Simulation summary

Task: estimate the r2SCAN result for orthorhombic TaAu2 [#65] (at the lattice parameters of TaRh2).
Answer: density of states within about 0.2 eV of the Fermi energy 0.783 states/eV per atom

Task: estimate the HSE06 result for Co3Ni5 [P4/mmm].
Answer: density of states within about 0.2 eV of the Fermi energy 0.328 states/eV per atom, electron spin polarization in an energy window around EF -39.69 % and largest atomic spin magnetic moment 2.108 μB

Task: estimate the HSE06 result for tetragonal NbW4Cr5 [#123].
Answer: density of states within about 0.2 eV of the Fermi energy 0.476 states/eV per atom

Task: estimate the rMS-RPBEl result for tetragonal Al2GaSb2As [#107].
Answer: density of states within about 0.2 eV of the Fermi energy 0.488 states/eV per atom

Task: estimate the HSE12s result for ZrN [P-62m] (on the lattice of ZrO).
Answer: density of states within about 0.2 eV of the Fermi energy 0.287 states/eV per atom

Task: estimate the LDA result for tetragonal AgCo3Al4 [#123].
Answer: density of states within about 0.2 eV of the Fermi energy 0.490 states/eV per atom

Task: estimate the optPBE-vdW result for tetragonal GdPd2Si2 [#139].
Answer: density of states within about 0.2 eV of the Fermi energy 0.574 states/eV per atom, electron spin polarization in an energy window around EF -15.71 % and largest atomic spin magnetic moment 6.769 μB

Task: estimate the PBEsol result for cubic Rb2AgRuF6 [#225].
Answer: density of states within about 0.2 eV of the Fermi energy 0.830 states/eV per atom, electron spin polarization in an energy window around EF -99.98 % and largest atomic spin magnetic moment 0.614 μB